Computed values

MnPt2Zn in I4/mmm; DFT (r2SCAN); occupation n_3d per Mn atom: 5.5; barycentre of the filled part of the Mn 3d band referenced to the Fermi energy: -3.34 eV; occupation n_5d per Pt atom: 9.2; barycentre of the filled part of the Pt 5d band referenced to the Fermi energy: -3.66 eV; occupation n_3d per Zn atom: 10; barycentre of the filled part of the Zn 3d band referenced to the Fermi energy: -7.55 eV
Cs2ScPaTe4 in P2/m, No. 10; r2SCAN+rVV10; density of states at the Fermi energy including spin-orbit interaction: 0.40 per eV per atom
Ca3V2O8 in R-3m, No. 166; DFT (r2SCAN); E_form: -3.08 eV per atom [observed: Ca3V2O8 (R3c): formation enthalpy -3782.5 kJ/mol (298 K)]
ordered W0.25Mo0.75SeS in P3m1, No. 156; r2SCAN+rVV10; bulk modulus: 55 GPa